When B2 PuS is calculated with vdW-DF2, the net moment is 2.99 μB per atom.
We ran AM05 on Rh3Ru5 in Im-3m, No. 229 and found that its net moment is 0.17 μB per atom.